compound & symmetry & case & method & remark & result \\
\hline
Pd$_2$Se$_3$ & R$\bar{3}$c & (0001) face, 10.9 Å thick layer & OFR2 & - & DOS within ~0.4 eV of E$_F$ 0.506 states/eV per atom \\
LaN$_2$ & I4/mmm & - & rMS-RPBEl & - & DOS within ~0.4 eV of E$_F$ 0.572 states/eV per atom \\
Sc$_2$Co$_{12}$P$_7$ & P$\bar{6}$ & neutral Sc vacancy (12-fold site), cell size N$_{atoms}$ = 42 & r²SCAN & doubtful: the average over energy may be far from the value at the Fermi level itself, and can even change the other way & DOS within ~0.4 eV of E$_F$ 0.501 states/eV per atom; degree of spin polarisation around E$_F$ 10.21 % \\
RhPdNiAl & F-43m & Zn substituting for Ni, 1 in 8 & TASK & - & DOS within ~0.4 eV of E$_F$ 0.740 states/eV per atom; degree of spin polarisation around E$_F$ -68.91 %; largest local spin magnetic moment μ$_{spin}$ 0.822 μB \\
TaW$_3$S$_8$ & Imm2 & P replacing S (site 4 of 4), substitution level 1/16 & rev-vdW-DF2 & - & DOS within ~0.4 eV of E$_F$ 0.273 states/eV per atom \\
Ca3Cu8Ga3 & P-1 & neutral Cu-on-Ca antisite (15-fold site), 28-atom cell & r²SCAN & - & DOS within ~0.4 eV of E$_F$ 0.364 states/eV per atom \\
Co$_2$CuAgAl$_4$ & C222 & - & MS-B86bl & - & DOS within ~0.4 eV of E$_F$ 0.168 states/eV per atom \\
ScPd$_2$In$_2$ & P$\bar{3}$m1 & neutral Sc on the In site, cell size N$_{atoms}$ = 30 & mBEEF & - & DOS within ~0.4 eV of E$_F$ 0.370 states/eV per atom \\
SrMg$_3$Cu & P2$_1$/m & - & N12 & - & DOS within ~0.4 eV of E$_F$ 0.546 states/eV per atom \\
Y$_3$Ru$_2$In & P4/mmm & - & r²SCAN & - & DOS within ~0.4 eV of E$_F$ 0.490 states/eV per atom \\
Mo$_3$Ni$_2$N & P4$_1$32 & - & WC & - & DOS within ~0.4 eV of E$_F$ 0.644 states/eV per atom \\
TaSi$_2$ & P3$_1$12 & Ge replacing Ta, substitution level 1/9 & r2SCAN+SOC & doubtful: the average over energy may be far from the value at the Fermi level itself, and can even change the other way & DOS within ~0.4 eV of E$_F$ 0.279 states/eV per atom \\
HfNi$_2$Si$_2$ & P4/nmm & Zr replacing Hf, substitution level 1/8 & r²SCAN & - & DOS within ~0.4 eV of E$_F$ 0.428 states/eV per atom \\
CaIn$_6$Ga & P4/mmm & - & OFR2 & - & DOS within ~0.4 eV of E$_F$ 0.445 states/eV per atom \\
HfInSe$_2$ & R3m & - & r²SCAN & - & DOS within ~0.4 eV of E$_F$ 0.410 states/eV per atom \\
CaNi$_4$Si$_6$ & I$\bar{4}$2m & - & HSE & - & DOS within ~0.4 eV of E$_F$ 0.248 states/eV per atom \\
Cu$_3$Al & P6$_3$/mmc & - & LDA & - & DOS within ~0.4 eV of E$_F$ 0.290 states/eV per atom \\
TiCuAl & P$\bar{6}$m2 & neutral Cu on the Al site, cell size N$_{atoms}$ = 36 & HSE & - & DOS within ~0.4 eV of E$_F$ 0.578 states/eV per atom \\
In3AlAs4 & R-3m & neutral Al-on-As antisite (next to 6 In), 32-atom cell & GGA-PBEsol & - & DOS within ~0.4 eV of E$_F$ 0.424 states/eV per atom \\
Sr$_2$VNbO$_6$ & C2/m & Lu replacing Sr, substitution level 1/6 & GGA-PBEsol & - & DOS within ~0.4 eV of E$_F$ 0.323 states/eV per atom; degree of spin polarisation around E$_F$ 57.64 %; cell spin magnetic moment 6.595 μB; largest local spin magnetic moment μ$_{spin}$ 1.504 μB \\
V$_5$S$_8$ & C2/m & Cl replacing vanadium (site 3 of 3), substitution level 1/10 & GGA-PBEsol & - & DOS within ~0.4 eV of E$_F$ 0.616 states/eV per atom; degree of spin polarisation around E$_F$ 13.59 %; cell spin magnetic moment 5.249 μB; largest local spin magnetic moment μ$_{spin}$ 1.220 μB \\
orthorhombic CaVO$_3$ & Pnma & (100) face, 10.6 Å thick layer & r2SCAN+D3(BJ) & - & DOS within ~0.4 eV of E$_F$ 0.199 states/eV per atom; degree of spin polarisation around E$_F$ 95.45 %; largest local spin magnetic moment μ$_{spin}$ 1.244 μB \\
YPd$_4$P$_2$ & P4$_2$/mnm & - & optB88-vdW & - & DOS within ~0.4 eV of E$_F$ 0.590 states/eV per atom \\
ScPt$_2$Si$_2$ & P4/nmm & Ta replacing Sc, substitution level 1/8 & r2SCAN-L & - & DOS within ~0.4 eV of E$_F$ 0.394 states/eV per atom \\
SnTe$_2$ & P$\bar{3}$m1 & neutral Te vacancy, cell size N$_{atoms}$ = 27 & HSE & doubtful & DOS within ~0.4 eV of E$_F$ 0.475 states/eV per atom \\
MoSi2-type Cr$_2$Al & - & Sc replacing Al, substitution level 1/9 & GGA-PBEsol & - & DOS within ~0.4 eV of E$_F$ 0.797 states/eV per atom \\
CaNi$_4$Ga$_8$ & C2/m & Ge replacing Ga (site 3 of 4), substitution level 1/16 & LDA & - & DOS within ~0.4 eV of E$_F$ 0.379 states/eV per atom \\
In$_3$Te & Pnma & - & WC & - & DOS within ~0.4 eV of E$_F$ 0.371 states/eV per atom \\
Ga$_3$AlNP$_3$ & R3m & - & r²SCAN & - & DOS within ~0.4 eV of E$_F$ 0.061 states/eV per atom \\
La$_2$Ir$_4$CuSi$_3$ & P$\bar{4}$m2 & neutral interstitial O atom, cell size N$_{atoms}$ = 30 & SOGGA & - & DOS within ~0.4 eV of E$_F$ 0.464 states/eV per atom \\
YCu$_2$Zn$_3$ & P6/mmm & Cd replacing Cu, substitution level 1/12 & r2SCAN+SOC & - & DOS within ~0.4 eV of E$_F$ 0.421 states/eV per atom \\
Ba$_2$CuN$_2$ & I4/mmm & neutral interstitial B atom, cell size N$_{atoms}$ = 25 & LDA & - & DOS within ~0.4 eV of E$_F$ 0.390 states/eV per atom \\